DFT results

According to r2SCAN+rVV10, trigonal ordered TaMoSe₂.₅Te₁.₅ (P3m1) has a ρ_calc of 7.899 g/cm3, an average distance from each atom to its closest neighbor of 2.615 Å, a length of lattice vector a of 3.465 Å, a c lattice constant of 26.92 Å and an average distance from the Ta site to its 6 nearest neighbors of 2.678 Å.